DFT results

| Formula | System | Theory | Remark | Reactant adsorption energy (negative if bound) [eV] |
|---|---|---|---|---|
| otherwise H-covered Si(001)-(2×1) with SB steps (rebonded) | reaction GeCl2(g) → GeCl2* (addition to dangling bonds; the Ge atom bridges the two sites) at the two atoms of the upper terrace's last dimer (bare Si and bare Si), surface supercell of 4.73 nm² | HSE06-D3(BJ)//r2SCAN+rVV10 with a ωB97M-V cluster correction | not checked against measurements; one of the step's bonds has already formed | -1.37 |